We ran r²SCAN on tetragonal NbBiSr2O6 in P4mm and found that its calculated bandgap is 2.48 eV.